DFT results

vdW-DF2 run on Tl2O2ClI [Pmm2] finished: theoretical E_gap = 0.00 eV